Relaxed structures from a DFT study of interstitial H at the In core of the 90° Shockley partial in InP (F-43m)

They can include metastable forms and reference structures, such as a clean host or a free molecule. Learned potentials proposed many of the starting structures, and made any amorphous part.

The defect in the dipole's cell (HIn288P288, net moment 1 μB), relaxed in r2SCAN:
577
Lattice="20.4103 -20.5032 0.021 22.9027 20.5032 -0.0398 0 0 16.707" pbc="T T T"
In 23.609 -16.657 0.016
P 16.277 -14.093 0.013
In 18.696 -13.241 0.012
P 11.415 -10.668 0.025
P 18.673 -10.678 0.007
P 21.136 -7.265 0.001
P 28.3 -7.267 -0.003
In 8.947 -6.374 0.017
In 23.546 -6.401 -0.002
In 30.701 -6.432 0.016
P 30.775 -3.872 0.001
P 37.688 -3.926 -0.003
P 8.845 -3.815 0.017
In 3.961 -2.98 0.012
In 1.112 0.427 0.016
In 8.147 0.405 0.03
P 36.876 2.934 -0.003
P 22.077 2.99 -0.015
In 39.286 3.848 -0.021
In 17.407 3.916 -0.01
In 24.498 3.866 -0.017
P 24.602 6.421 -0.009
P 31.883 6.36 0.036
P 17.443 6.45 -0.001
In 34.306 7.248 -0.004
In 19.84 7.287 -0.009
In 27.025 7.265 -0.002
P 12.648 9.791 -0.017
P 19.841 9.834 0
P 27.053 9.827 -0.006
In 15.042 10.631 0.025
In 22.238 10.694 -0.011
In 29.473 10.683 0.007
P 22.182 13.25 -0.015
P 29.437 13.247 -0.012
In 17.389 14.032 -0.007
In 24.586 14.104 -0.019
P 24.455 16.659 -0.033
In 19.633 17.496 -0.028
P 3.538 -0.442 0.08
In 14.947 0.663 0.117
In 31.875 3.776 0.102
P 15.004 13.175 0.078
In 33.175 -3.071 0.262
H 13.212 0.395 0.587
P 33.926 -0.618 0.876
In 11.676 0.609 1.706
P 36.001 -0.617 1.77
P 12.743 -3.726 1.936
In 12.667 -6.314 2.033
P 30.04 -0.495 1.995
In 25.392 0.445 1.989
P 11.409 3.101 2.021
In 6.746 3.901 2.039
In 9.056 7.29 2.032
P 17.621 -17.509 2.098
In 20.028 -16.65 2.102
P 19.91 -14.095 2.097
P 27.078 -14.058 2.07
In 15.026 -13.27 2.103
In 22.314 -13.242 2.095
P 15.034 -10.688 2.096
P 22.284 -10.685 2.089
P 29.447 -10.676 2.075
In 31.858 -9.894 2.084
In 10.213 -9.769 2.118
In 17.461 -9.83 2.097
In 24.682 -9.821 2.088
P 31.846 -7.36 2.086
P 17.517 -7.26 2.1
P 24.72 -7.267 2.084
P 10.226 -7.179 2.106
In 19.945 -6.41 2.091
In 27.12 -6.421 2.081
P 27.225 -3.864 2.071
P 5.22 -3.817 2.112
P 20.1 -3.848 2.094
In 36.516 -3.124 2.102
In 15.269 -2.959 2.055
In 22.527 -2.971 2.077
In 29.622 -3.034 2.084
In 7.638 -2.917 2.143
P 15.924 -0.461 2.147
P 22.948 -0.431 2.058
In 4.779 0.432 2.145
In 18.314 0.43 2.114
In 40.847 0.444 2.053
P 4.389 2.978 2.079
P 18.511 2.985 2.082
P 25.712 2.992 2.059
In 35.544 3.712 2.086
In 28.171 3.821 2.067
In 13.799 3.943 2.076
In 20.912 3.859 2.079
P 35.507 6.316 2.071
P 21.007 6.413 2.082
P 28.244 6.391 2.079
P 13.836 6.471 2.078
In 30.679 7.238 2.128
In 16.245 7.266 2.091
In 23.411 7.282 2.082
P 16.243 9.807 2.11
P 23.437 9.84 2.081
P 30.704 9.822 2.096
In 18.635 10.665 2.09
In 25.848 10.698 2.081
P 18.582 13.215 2.091
P 25.81 13.259 2.074
In 20.968 14.086 2.076
In 28.225 14.125 2.079
P 20.836 16.64 2.06
In 23.221 17.51 2.054
P 22.844 20.056 2.055
In 34.227 -6.531 2.212
P 33.035 2.878 2.238
P 7.239 -0.375 2.264
P 34.166 -3.998 2.382
In 32.359 0.398 2.633
P 12.335 -0.451 3.922
In 28.834 0.425 4.034
In 37.104 0.42 3.996
In 11.619 -2.932 4.1
P 26.445 -0.44 4.127
P 39.586 -0.439 4.08
P 14.934 2.99 4.137
In 39.284 3.836 4.14
P 10.253 6.496 4.124
P 24.436 16.648 4.147
In 19.64 17.527 4.14
P 21.225 -17.52 4.188
In 23.621 -16.659 4.191
P 16.275 -14.105 4.185
P 23.504 -14.106 4.183
In 18.693 -13.249 4.184
In 25.896 -13.248 4.177
P 11.419 -10.68 4.197
P 18.676 -10.688 4.18
P 25.853 -10.698 4.174
In 28.248 -9.868 4.169
In 13.832 -9.773 4.176
In 21.089 -9.834 4.178
P 21.14 -7.275 4.174
P 28.249 -7.329 4.171
P 13.858 -7.185 4.155
In 30.662 -6.587 4.18
In 16.309 -6.372 4.182
In 23.545 -6.405 4.17
In 9.023 -6.248 4.199
P 30.642 -4.067 4.156
P 37.704 -3.901 4.202
P 16.429 -3.802 4.187
P 23.687 -3.849 4.163
P 9.052 -3.638 4.205
In 3.934 -2.991 4.191
In 18.903 -2.975 4.176
In 26.094 -2.986 4.157
P 3.538 -0.448 4.185
P 19.366 -0.441 4.238
In 1.131 0.432 4.162
In 14.726 0.436 4.201
In 21.799 0.438 4.173
P 29.36 2.946 4.178
P 22.09 2.988 4.162
P 36.851 2.968 4.158
P 7.869 3.107 4.151
In 17.332 3.844 4.167
In 24.512 3.857 4.151
In 10.246 3.965 4.151
P 17.411 6.397 4.178
P 24.617 6.419 4.162
P 31.878 6.351 4.238
In 34.309 7.232 4.165
In 12.653 7.296 4.17
In 19.809 7.256 4.17
In 27.039 7.279 4.163
P 12.642 9.83 4.17
P 19.828 9.809 4.174
P 27.079 9.849 4.164
In 15.052 10.62 4.206
In 22.224 10.68 4.169
In 29.501 10.729 4.176
P 22.173 13.235 4.164
P 29.504 13.312 4.162
In 17.392 14.05 4.185
In 24.574 14.093 4.16
In 31.858 3.768 4.322
P 15.025 13.155 4.255
In 8.348 0.591 4.401
In 32.933 -3.116 4.461
P 32.252 -0.636 5.103
In 10.827 0.594 5.691
P 30.174 -0.635 5.944
P 36.129 -0.494 6.144
In 29.585 -3.126 6.231
In 40.829 0.431 6.165
In 25.361 0.459 6.243
P 11.434 3.04 6.187
P 25.693 3.003 6.25
In 20.899 3.843 6.247
In 13.819 3.873 6.241
In 28.137 3.854 6.24
P 13.836 6.423 6.239
In 9.06 7.286 6.229
In 23.408 7.268 6.249
P 25.801 13.242 6.245
In 28.214 14.103 6.245
P 20.835 16.652 6.232
In 23.222 17.523 6.234
P 22.861 20.072 6.21
P 17.6 -17.518 6.272
In 20.014 -16.663 6.275
P 19.9 -14.104 6.275
P 27.08 -14.064 6.278
In 22.307 -13.252 6.273
In 15.068 -13.227 6.273
P 15.051 -10.657 6.26
P 22.276 -10.694 6.269
P 29.449 -10.675 6.26
In 31.854 -9.872 6.285
In 10.216 -9.772 6.284
In 17.476 -9.818 6.265
In 24.674 -9.831 6.26
P 17.528 -7.255 6.256
P 24.706 -7.278 6.261
P 31.845 -7.336 6.292
P 10.228 -7.182 6.282
In 19.953 -6.409 6.26
In 27.109 -6.45 6.261
In 12.667 -6.309 6.269
P 20.105 -3.853 6.253
P 27.19 -3.898 6.257
P 5.198 -3.846 6.269
P 12.738 -3.72 6.278
In 22.53 -2.979 6.253
In 36.503 -3.037 6.272
In 7.605 -2.924 6.276
In 15.245 -2.918 6.298
P 6.988 -0.434 6.327
P 22.953 -0.441 6.257
In 4.617 0.426 6.307
In 18.122 0.433 6.306
P 4.377 2.983 6.265
P 18.49 2.976 6.256
In 35.634 3.839 6.281
In 6.746 3.891 6.268
P 21.002 6.402 6.255
P 28.234 6.415 6.26
P 35.554 6.403 6.257
In 16.233 7.253 6.27
In 30.667 7.264 6.304
P 16.242 9.797 6.292
P 23.434 9.827 6.254
P 30.7 9.84 6.27
In 18.635 10.654 6.263
In 25.845 10.682 6.252
P 18.591 13.202 6.263
In 20.971 14.096 6.25
In 34.237 -6.521 6.358
P 15.656 -0.378 6.411
P 33.216 2.937 6.418
P 34.187 -3.983 6.465
In 33.826 0.449 6.813
P 10.566 -0.44 8.05
In 29.131 0.431 8.177
In 37.352 0.396 8.19
In 28.274 -9.817 8.346
P 13.892 -7.23 8.333
In 16.332 -6.4 8.349
P 16.483 -3.843 8.341
P 23.694 -3.841 8.344
In 18.93 -2.99 8.346
In 26.102 -2.96 8.338
In 11.264 -2.911 8.269
P 19.367 -0.456 8.336
P 39.746 -0.452 8.293
P 26.64 -0.435 8.255
In 21.773 0.442 8.323
P 7.931 2.983 8.33
P 22.077 2.989 8.339
P 29.395 2.975 8.306
P 15.007 3.105 8.337
In 39.286 3.849 8.332
In 10.287 3.9 8.286
In 17.383 3.906 8.347
In 24.497 3.865 8.337
P 10.254 6.444 8.304
P 24.602 6.421 8.344
In 34.306 7.248 8.349
In 12.654 7.258 8.327
In 19.837 7.287 8.346
P 12.648 9.795 8.336
P 27.053 9.827 8.347
In 22.239 10.695 8.343
P 29.438 13.247 8.342
P 22.183 13.25 8.339
In 17.389 14.033 8.347
In 24.586 14.104 8.335
P 24.455 16.66 8.321
In 19.634 17.496 8.326
P 21.216 -17.521 8.366
In 23.609 -16.657 8.37
P 16.277 -14.093 8.367
P 23.508 -14.098 8.362
In 18.696 -13.241 8.365
In 25.89 -13.201 8.351
P 11.415 -10.668 8.379
P 18.673 -10.678 8.359
P 25.871 -10.653 8.351
In 13.84 -9.804 8.356
In 21.088 -9.827 8.356
P 21.137 -7.266 8.353
P 28.301 -7.266 8.352
In 8.947 -6.371 8.373
In 23.546 -6.402 8.351
In 30.701 -6.431 8.37
P 30.776 -3.871 8.354
P 37.689 -3.925 8.35
P 8.848 -3.814 8.374
In 3.961 -2.979 8.367
P 3.54 -0.441 8.433
In 1.114 0.428 8.369
In 8.176 0.409 8.402
P 36.876 2.934 8.351
P 17.445 6.446 8.355
P 31.883 6.36 8.389
In 27.024 7.265 8.351
P 19.842 9.835 8.354
In 15.043 10.633 8.38
In 29.472 10.683 8.361
P 15.005 13.176 8.432
In 14.541 0.595 8.546
In 31.875 3.776 8.456
In 33.176 -3.07 8.616
P 33.927 -0.617 9.231
In 12.055 0.598 9.826
P 36.002 -0.617 10.123
P 12.751 -3.718 10.287
P 30.041 -0.495 10.349
In 25.397 0.445 10.337
P 27.082 -14.06 10.424
In 22.314 -13.242 10.448
P 22.284 -10.685 10.443
P 29.448 -10.678 10.429
In 31.858 -9.893 10.438
In 17.461 -9.83 10.449
In 24.682 -9.821 10.442
P 31.846 -7.359 10.44
P 17.517 -7.261 10.449
P 24.719 -7.267 10.438
In 19.944 -6.411 10.443
In 27.12 -6.419 10.435
In 12.669 -6.3 10.387
P 27.225 -3.863 10.425
P 20.1 -3.85 10.443
In 22.526 -2.971 10.428
In 29.623 -3.033 10.438
In 15.277 -2.933 10.406
P 22.956 -0.432 10.399
In 18.286 0.428 10.448
In 40.847 0.445 10.406
P 4.39 2.978 10.432
P 11.427 3.041 10.371
P 18.514 2.982 10.431
P 25.714 2.992 10.412
In 35.544 3.713 10.439
In 28.172 3.822 10.421
In 6.75 3.898 10.391
In 20.908 3.857 10.431
In 13.786 3.951 10.394
P 35.507 6.316 10.425
P 21.008 6.412 10.435
P 28.245 6.392 10.432
P 13.843 6.48 10.433
In 9.061 7.286 10.384
In 16.248 7.27 10.442
In 23.411 7.282 10.435
P 23.438 9.84 10.434
P 30.705 9.823 10.449
In 18.637 10.668 10.443
In 25.849 10.698 10.435
P 18.584 13.217 10.444
P 25.811 13.259 10.427
In 20.969 14.088 10.429
In 28.226 14.126 10.434
P 20.836 16.641 10.414
In 23.221 17.511 10.408
P 22.844 20.057 10.408
P 17.62 -17.509 10.451
In 20.028 -16.65 10.455
P 19.91 -14.095 10.45
In 15.026 -13.27 10.456
P 15.034 -10.687 10.45
In 10.214 -9.765 10.471
P 10.23 -7.176 10.459
P 5.221 -3.817 10.466
In 36.516 -3.125 10.455
In 7.642 -2.918 10.501
P 15.915 -0.447 10.453
In 4.783 0.433 10.497
In 30.68 7.239 10.482
P 16.246 9.811 10.463
In 34.227 -6.53 10.566
P 7.239 -0.378 10.62
P 33.035 2.878 10.592
P 34.167 -3.998 10.736
In 32.361 0.398 10.989
P 12.32 -0.413 12.225
In 11.639 -2.883 12.443
P 39.585 -0.439 12.433
In 28.834 0.425 12.389
In 37.103 0.42 12.35
P 21.224 -17.519 12.542
In 23.621 -16.659 12.542
P 16.275 -14.105 12.538
P 23.504 -14.106 12.536
In 18.693 -13.249 12.537
In 25.896 -13.249 12.527
P 18.675 -10.687 12.533
P 25.853 -10.698 12.528
In 28.249 -9.868 12.52
In 13.831 -9.771 12.529
In 21.088 -9.833 12.531
P 21.139 -7.274 12.527
P 28.249 -7.329 12.524
P 13.858 -7.183 12.508
In 30.662 -6.586 12.534
In 16.311 -6.377 12.532
In 23.544 -6.404 12.523
In 9.028 -6.241 12.55
P 30.642 -4.066 12.51
P 16.434 -3.811 12.533
P 23.686 -3.848 12.516
In 3.934 -2.992 12.542
In 18.904 -2.978 12.525
In 26.093 -2.985 12.511
P 3.536 -0.448 12.536
P 26.445 -0.439 12.48
In 1.13 0.432 12.514
In 14.717 0.413 12.512
In 21.82 0.438 12.516
P 29.36 2.947 12.532
P 14.932 2.977 12.464
P 22.094 2.99 12.513
P 36.851 2.968 12.511
P 7.875 3.104 12.502
In 17.323 3.839 12.507
In 39.284 3.836 12.494
In 10.26 3.947 12.463
In 24.515 3.859 12.504
P 17.412 6.393 12.528
P 24.62 6.421 12.515
P 10.256 6.485 12.474
In 34.309 7.232 12.519
In 12.652 7.297 12.516
In 19.809 7.255 12.521
In 27.041 7.281 12.517
P 12.642 9.831 12.524
P 19.828 9.808 12.527
P 27.081 9.851 12.518
In 22.224 10.68 12.522
In 29.503 10.732 12.528
P 22.173 13.235 12.517
P 29.508 13.315 12.515
In 17.392 14.051 12.538
In 24.574 14.093 12.513
P 24.435 16.647 12.5
In 19.64 17.527 12.493
P 11.419 -10.68 12.55
P 37.703 -3.901 12.556
P 9.066 -3.632 12.556
P 19.396 -0.448 12.554
P 31.879 6.352 12.592
In 15.051 10.621 12.558
P 15.025 13.155 12.609
In 31.859 3.768 12.675
In 32.933 -3.115 12.814
In 8.348 0.588 12.751
P 32.251 -0.635 13.459
In 10.84 0.607 14.014
P 30.172 -0.635 14.301
P 36.128 -0.494 14.498
In 40.828 0.431 14.519
P 11.429 3.048 14.533
In 13.81 3.875 14.541
P 17.6 -17.518 14.625
In 20.014 -16.663 14.629
P 19.9 -14.104 14.628
P 27.079 -14.064 14.63
In 22.307 -13.252 14.625
In 15.068 -13.227 14.627
P 15.051 -10.657 14.613
P 22.275 -10.693 14.622
P 29.449 -10.677 14.612
In 31.853 -9.873 14.638
In 10.216 -9.771 14.637
In 17.477 -9.819 14.62
In 24.674 -9.83 14.613
P 17.528 -7.257 14.609
P 24.705 -7.277 14.614
P 31.845 -7.337 14.646
P 10.229 -7.181 14.634
In 19.953 -6.409 14.614
In 27.108 -6.449 14.615
In 12.666 -6.305 14.62
P 20.106 -3.851 14.605
P 27.189 -3.898 14.61
P 5.196 -3.849 14.621
P 12.735 -3.713 14.628
In 29.584 -3.126 14.585
In 15.249 -2.954 14.648
In 22.532 -2.978 14.607
In 36.502 -3.038 14.627
In 7.605 -2.934 14.617
P 22.955 -0.439 14.612
In 18.2 0.43 14.621
In 25.363 0.46 14.598
P 4.377 2.983 14.618
P 18.493 2.98 14.601
P 25.695 3.004 14.604
In 20.904 3.846 14.598
In 35.634 3.839 14.635
In 6.746 3.891 14.612
In 28.138 3.855 14.594
P 13.837 6.422 14.589
P 21.003 6.404 14.608
P 28.235 6.416 14.613
P 35.554 6.403 14.611
In 9.059 7.284 14.571
In 16.235 7.253 14.614
In 23.41 7.269 14.602
P 16.242 9.797 14.645
P 23.434 9.828 14.607
P 30.7 9.841 14.624
In 18.635 10.653 14.615
In 25.846 10.681 14.605
P 18.591 13.202 14.617
P 25.8 13.241 14.599
In 20.97 14.095 14.603
In 28.213 14.101 14.596
P 20.835 16.652 14.585
In 23.221 17.522 14.587
P 22.86 20.072 14.563
In 34.236 -6.522 14.711
P 6.979 -0.445 14.668
P 15.744 -0.418 14.683
In 4.61 0.426 14.659
In 30.668 7.264 14.657
P 34.186 -3.984 14.819
P 33.216 2.937 14.772
In 33.825 0.449 15.168
P 10.555 -0.438 16.409
In 29.127 0.431 16.532
In 37.352 0.396 16.544
In 11.261 -2.92 16.625
P 39.746 -0.453 16.647
P 26.636 -0.434 16.614
In 10.266 3.915 16.61
P 21.216 -17.521 16.72
P 23.508 -14.099 16.714
In 25.888 -13.2 16.702
P 25.87 -10.653 16.703
In 13.84 -9.805 16.709
In 21.087 -9.827 16.71
In 28.273 -9.818 16.698
P 13.892 -7.231 16.683
In 16.334 -6.407 16.705
P 16.488 -3.847 16.7
P 23.693 -3.84 16.699
In 18.937 -2.991 16.701
In 26.101 -2.96 16.692
P 19.372 -0.454 16.696
In 21.781 0.442 16.682
P 7.922 2.981 16.681
P 29.394 2.975 16.66
P 14.997 3.164 16.682
P 10.249 6.453 16.656
In 12.653 7.254 16.676
